cubic cesium lead iodide in Pm-3m, fixed CsPbBr3 cell
functional: r2SCAN+D3(BJ)
hole effective mass (harmonic mean over directions): 0.049 m0
G_VRH: 14.09 GPa
polycrystalline Young's modulus (Hill): 37.86 GPa
elastic stiffness constant C11: 95.74 GPa
elastic stiffness constant C12: 12.56 GPa

monoclinic CrMo3N4 in C2/m, uniaxial strain ∥ [0001]: +0.5%
functional: HSE06
highest spin moment of any atom: 2.260 Bohr magnetons